First-principles data

Zr2CrMnFe2 (space group C2/m)
functional: r2SCAN+rVV10
remark: doubtful
calculated bandgap energy: 0.0 eV

Cd3ZnS3Se (space group #156), at 1 GPa
functional: r2SCAN+D4
remark: doubtful
one-third of the trace of the high-frequency dielectric tensor: 5.690
long-wavelength refractive index n∞ averaged over polarisation directions: 2.385

AuNaH2 (space group #166)
functional: DFT-r2SCAN
remark: doubtful
hole eff. mass (directional harmonic avg.): 0.522 m_0

copper selenophosphate (space group #215)
functional: DFT-r2SCAN
remark: without LO-TO splitting
ω_max(Γ): 316 cm⁻¹

Zr2AgGa (space group Pmm2)
functional: DFT-HSE06
remark: doubtful: it includes the strain energy of another functional's geometry
ΔEf: -0.3 eV/atom

Ti2GaC (space group R-3m)
functional: optB86b-vdW
cell volume per atom: 14 Å^3/atom

NaKSe (space group #129)
functional: DFT-r2SCAN
calculated minimum direct energy gap: 2.687 eV

AgLiTeBr6 (space group #146)
functional: DFT (LDA)
remark: doubtful
hole eff. mass (directional harmonic avg.): 1.521 m_0

AuFeF6 (space group #148)
functional: DFT-PBEsol
minimum optical phonon frequency ω_min at the Γ point (imaginary modes negative): 71.53 cm⁻¹

GaAu3Ba (space group #107), on the lattice of BaAu3Si
functional: r2SCAN+SOC
N(E) within ~0.2 eV of EF: 0.454 states/eV per atom

HfYAs (space group #129)
functional: DFT-PBEsol
second-order elastic constant C33: 198.7 GPa
second-order elastic constant C44: 61.18 GPa
ħω_p (directional average): 3.536 eV
basal-plane Drude plasma energy ħω_p: 4.033 eV
intraband plasma frequency ωp (E ∥ c): 2.232 eV
⟨ρλ⟩ (orientational average): 14.71 10⁻¹⁶ Ω m²

Al3Ru2 (space group #139), -3% biaxial strain in the (110) plane
functional: PET-MAD-S 1.6 (machine-learned potential)
minimum optical phonon frequency ω_min at the Γ point (imaginary modes negative): 146.2 cm⁻¹

Zn6NbHf (space group #123)
functional: DFT-PBEsol
remark: without LO-TO splitting
ω_max(Γ): 232 cm⁻¹

SnGe8Si3 (space group #25)
functional: DFT-HSE06
ΔEf: 0.0 eV/atom

PtCoO2 (space group R-3m), +3% biaxial strain in the (10-10) plane, other dimensions held
functional: DFT-HSE06
N(E) within ~0.2 eV of EF: 0.065 states/eV per atom
E_strained − E_unstrained: 37.66 meV per atom
average in-plane normal stress (+ tensile, − compressive): 18.48 GPa

GaRh2CaSi (space group #107), at 10 GPa
functional: OFR2
cell volume per atom: 16 Å^3/atom

CuNiCoTa (space group #47), on the lattice of TaRuNiCu
functional: DFT-HSE06
calculated bandgap energy: 0.0 eV

Ba2RhVO6 (space group Fm-3m)
functional: DFT-PBEsol
minimum optical phonon frequency ω_min at the Γ point (imaginary modes negative): 130.7 cm⁻¹
isotropic average of the lattice thermal conductivity tensor at 300 K: 6.424 W/mK
mean phonon thermal conductivity κph at 300 K, excluding phonon-isotope scattering: 6.441 W/mK

LaLi2CsI6 (space group #146)
functional: TASK
remark: doubtful
hole eff. mass (directional harmonic avg.): 1.720 m_0

Ga7As6P (space group #119)
functional: PET-MAD-S 1.6+D3(BJ) (machine-learned potential)
second-order elastic constant C44: 54.34 GPa
νH: 0.240
empirically predicted hardness HV: 6.367 GPa
longitudinal wave velocity of the polycrystalline aggregate: 4.868 km/s
polycrystalline shear wave velocity: 2.846 km/s
elastic Debye temperature θD: 335.0 K

Al3Cu2Ru (space group #123)
functional: DFT-r2SCAN
phonon-limited basal-plane resistivity at 300 K: 6.118 micro-ohm cm
ρph(300 K) along c: 8.830 micro-ohm cm
EPC constant λ: 0.181
electron mean free path (EMFP) at 300 K: 26.01 nm

HgAgCuSiTe4 (space group #82)
functional: DFT-PBEsol
polycrystalline shear wave velocity: 1.671 km/s
elastic Debye temperature θD: 182.2 K

CuInYMg (space group #216)
functional: HSE03
calculated bandgap energy: 0.0 eV

Ba2SrAl2O6 (space group C2/m)
functional: DFT-r2SCAN
ρ: 4.553 g/cm3
mean NN distance: 1.951 Å
length of lattice vector a: 10.28 Å
b-axis length: 6.054 Å
unit-cell edge length c: 6.728 Å
conventional-cell β: 116.9 °